{"formula": "Ga3Sc5", "sg": "#12", "case": "Y replacing Sc (site 3 of 4), 1 in 20", "xc": "r2SCAN meta-GGA", "ΔE_sub [eV]": 0.02}
{"formula": "CaCu4Mg2", "sg": "#139", "case": "neutral Ca vacancy, 28-atom cell, from the pure elements", "xc": "r2SCAN meta-GGA", "formation energy [eV]": 2.80}
{"formula": "Na2Ge3P3", "sg": "P-1", "case": "Mg substituting for Na (12-fold site), 1 in 8", "xc": "DFT (PBEsol)", "ΔE_sub [eV]": 1.05}
{"formula": "LaNiRhSbSn", "sg": "#129", "xc": "DFT (PBEsol)", "remark": "doubtful", "density of states within about 0.2 eV of the Fermi energy [states/eV per atom]": 0.639}
{"formula": "Bi3Y4", "sg": "#220", "xc": "HSE06 hybrid DFT", "density of states within about 0.4 eV of the Fermi energy [states/eV per atom]": 0.866}
{"formula": "AsBe2PSr", "sg": "#107", "xc": "SevenNet-l3i5 (machine-learned potential)", "remark": "without LO-TO splitting", "highest Γ-point phonon frequency [cm^-1]": 450}
{"formula": "L12 Pt3Ti", "sg": "#221", "case": "Sn replacing Ti, 25% Sn", "xc": "r2SCAN meta-GGA", "density of states within about 0.4 eV of the Fermi energy [states/eV per atom]": 0.447}
{"formula": "BaBr6Ca2", "sg": "#162", "case": "(11-20) slab, 11.0 Å film", "xc": "PET-OMat-S (machine-learned potential)", "specific surface energy [J/m2]": 0.20}
{"formula": "MoN3Y", "sg": "#15", "xc": "PET-OMAD-S (machine-learned potential)", "ΔH_f [eV/atom]": -1.03}
{"formula": "Cl3CrRb", "sg": "#15", "xc": "r2SCAN meta-GGA", "remark": "not the ground state", "magnetization M [μB/atom]": 0.80}
{"formula": "Ti10AuSb5", "sg": "C2", "case": "neutral Sb vacancy (next to 2 Au and 8 Ti), 32-atom cell, from the pure elements", "xc": "HSE06 hybrid DFT", "remark": "doubtful: it includes the strain energy of another functional's geometry", "formation energy [eV]": 3.51}
{"formula": "HLa2LiO3", "sg": "#71", "case": "(0 1 0) slab, 5.6 Å film", "xc": "r2SCAN meta-GGA", "specific surface energy [J/m2]": 1.19}
{"formula": "MgZrAl", "case": "(10-10) film, about 14 Å thick (on the ordered crystal's own axes), with In for the outermost Al", "xc": "DFT-LDA", "workfunction [eV]": 4.22}
{"formula": "YPo", "sg": "Fm-3m", "case": "(10-10) surface, 5.1 Å film", "xc": "r2SCAN meta-GGA", "electron affinity χ [eV]": 3.26}
{"formula": "AlGaSc", "sg": "#187", "case": "W replacing Sc, 1 in 12", "xc": "DFT (PBEsol)", "density of states within about 0.4 eV of the Fermi energy [states/eV per atom]": 0.379}
{"formula": "Au2BaCa2", "sg": "#139", "case": "Cd replacing Au, 1 in 10", "xc": "DFT (PBEsol)", "ΔE_sub [eV]": 1.07}
{"formula": "ZrRh3B", "sg": "Pm-3m", "case": "Cu substituting for Rh, 1 in 24", "xc": "TM", "remark": "doubtful: it includes the strain energy of another functional's geometry", "ΔE_sub [eV]": 2.07}
{"formula": "GaGePt2Sr", "sg": "#129", "case": "neutral interstitial Ga, 30-atom cell, from the pure elements", "xc": "r2SCAN meta-GGA", "formation energy [eV]": 1.30}
{"formula": "Cl6MnSnTl2", "sg": "#148", "case": "Ga replacing Mn, 1 in 4", "xc": "DFT (PBEsol)", "remark": "not the ground state; doubtful: the moment doesn't fit the electron count, so bands are partly filled on this k-mesh", "net spin magnetization integrated over the cell [μ_B]": 15, "largest single-site spin moment (m_max) [μ_B]": 4.375}
{"formula": "HfTa2Nb2", "case": "(0001) film, about 10 Å thick (on the ordered crystal's own axes)", "xc": "LDA+SOC", "density of states within about 0.2 eV of the Fermi energy [states/eV per atom]": 1.455}
{"formula": "LuPo2Tl", "sg": "#166", "case": "(11-20) slab, 8.8 Å film", "xc": "HSE06 hybrid DFT", "calculated VBM–CBM gap [eV]": 1.61}
{"formula": "PbSn4Se5", "sg": "C2/m", "case": "(100) surface, 12.2 Å film", "xc": "SG4", "remark": "doubtful: the cells may differ in a second way, such as a distortion that only some of them made, so their differences needn't come from the stated change", "electron affinity χ [eV]": 4.10}
{"formula": "MnO8Sb2Sn", "sg": "#65", "case": "(0 1 0) slab, 6.8 Å film", "xc": "DFT (PBEsol)", "remark": "not the ground state", "density of states within about 0.2 eV of the Fermi energy [states/eV per atom]": 0.177, "spin polarisation in the vicinity of the Fermi level [%]": 72.15, "largest single-site spin moment (m_max) [μ_B]": 3.935}
{"formula": "Pt2ScSrZn", "sg": "#119", "xc": "DFT (PBEsol)", "remark": "without LO-TO splitting", "highest Γ-point phonon frequency [cm^-1]": 256}